unsupported 4-cation-layer (101) slab cleaved from ferroelectric o-Hf$_{0.5}$Zr$_{0.5}$O$_{2}$ (Pca21), polar along c, Hf and Zr ordered in alternate layers, positive face with 3 adsorbed H$_{2}$O minus 1 H⁺, negative face with 3 adsorbed H$_{2}$O plus 1 H⁺, all per 37 Å² by r2SCAN+rVV10 (remark: not checked against measurements; sensitive to the arrangement of H; the k-mesh can miss a band edge) => ionization potential of the positively poled surface 6.89 eV, ionization potential (IP) of the negative polar face 5.77 eV, E$_{vac}$ − E$_{CBM}$ at the positive polar face 2.22 eV, EA (negative polar face) 1.10 eV, computed band gap (counting any surface states) 4.67 eV
monoclinic InGaZnO$_{4}$ (space group P2/m, monoclinic), complex formed by an indium monovacancy and a substitutional tungsten impurity at the indium site, Ga and Zn ordered in rows, charge +1, spin 1/2, on the In site with 6 O at a mean 2.19 Å and the In site with 6 O at a mean 2.19 Å, about C1 symmetry, nucleus: In with 6 O at 2.12 to 2.25 Å, 2.22 Å from the atom with the most spin by HSE06 (remark: the isotropic part lacks core polarization) => ¹¹⁵In hyperfine A-tensor eigenvalue with the smallest absolute value -81.7 MHz, ¹¹⁵In A-tensor principal component (middle in magnitude) -82.7 MHz, A(¹¹⁵In) principal value (largest in magnitude) -88.9 MHz
La- and Ta-codoped o-ZrO$_{2}$ (Pca2₁), La at 12.5% and Ta at 12.5% of the cation sublattice, fully relaxed, single Zr$_{24}$La$_{4}$Ta$_{4}$O$_{64}$ SQS by r2SCAN+rVV10 (remark: the polar phase is strongly distorted) => ECN(O) 3.0, mean bond length of oxygen atoms 2.125 Å
a-In–Ga–Zn–O with cation ratio In:Ga:Zn = 3:1:1, O atom (neighbours In at 2.03 Å (which has 6 O), In at 2.06 Å (6 O), In at 2.09 Å (6 O)), non-defective cell, melt-quench realization 2, spectrum broadened by 1 eV, photon energies calibrated using the experimental ZnO peak by r2SCAN with half a core hole (remark: not checked against measurements; a learned potential made the glass) => σ$_{peak}$ (O K-edge absorption, 1st of 2 peaks) 0.78 Mb, cross section at the 2nd of 2 maxima in the O K-edge NEXAFS 1.18 Mb